compound  symmetry  functional  effective longitudinal optical phonon frequency [meV]
CuLaTeSe  P21/c, #14  r2SCAN+rVV10 and r2SCAN  19